Crystal & Space group & System & Functional & Remark & Computed bandgap [eV] & experiment \\
\hline
PtSnS2SeTe & P1 & - & LDA & doubtful: the gap is so narrow that the bands may be crossed or inverted & 0.02 & - \\
ScZrRuPt intermetallic & F-43m & -1% biaxial strain in the (001) plane & PBEsol & - & 0.00 & - \\
CaScCu2Pb2 intermetallic & P-3m1 & +0.5% biaxial strain in the (0001) plane & r²SCAN+SOC & - & 0.00 & - \\
ordered RbGaSi0.5Ge0.5 & P-6m2 & +1% biaxial strain in the (0001) plane & PBEsol & doubtful: the gap is so narrow that the bands may be crossed or inverted & 0.12 & - \\
GeSi4 & I-4m2 & - & DD-PBE0 & - & 0.91 & Si0.8Ge0.2 (alloy, amorphous): optical gap 1.62 eV (film, hydrogenated (a-Si1-xGex:H), glow discharge) \\
TaRh2 intermetallic & Cmmm & +1.6% biaxial strain in the (001) plane, other dimensions held & HSE06 & - & 0.00 & - \\
calcium manganese rhodium phosphide CaMnRhP2 & I-4m2 & +1% uniaxial strain along [100] & LDA & - & 0.00 & - \\
LaFeMnSi2 & I-4m2 & - & PBEsol & - & 0.00 & - \\